Computed values

Task: estimate the MACE-MPA-0 (machine-learned potential) result for N at the C position (site 2 of 3) in triclinic ordered Hf0.25Ti0.75MoC2 [P-1, #2] (1 in 24).
Answer: substitutional energy -1.64 eV

Task: estimate the r2SCAN result for Hf at the Y position (next to 12 Si) in hexagonal RhY2Si3 [P63/mmc, #194] (1 in 8).
Answer: substitutional energy 1.13 eV

Task: estimate the rev-vdW-DF2 result for Ti at the Y position in trigonal InNiY [P31m, #157] (1 in 9) (remark: doubtful: it includes the strain energy of another functional's geometry).
Answer: substitutional energy 1.14 eV

Q: What does r2SCAN give for Bi substituting for Sb in Y2Sc2CSb2 [I4/mmm] (1 in 10)?
A: The substitutional energy is 0.64 eV.